We ran r2SCAN+rVV10//rev-vdW-DF2 on TaI5 adsorbate on Al3Ta(110), Al-terminated (remark: the same calculation in rev-vdW-DF2 missed its lab check on binding energies; some starts fell apart, so it may be short-lived) and found that its harmonic free energy of adsorption at 10 Pa (200 °C) is -1.46 eV, its harmonic free energy of adsorption at 10 Pa (300 °C) is -1.18 eV and its harmonic free energy of adsorption at 10 Pa (400 °C) is -0.90 eV.
When an In atom (bonded to 6 O at 2.08 to 2.24 Å) in amorphous In-Ga-Zn oxide (In:Ga:Zn = 2:1:1) (defect-free, quenched sample 1) is calculated with LAK on r2SCAN geometries (remark: such values missed their lab check, which had only other elements; a learned potential made the glass), the quadrupole coupling C_Q of ¹¹⁵In is 201 MHz.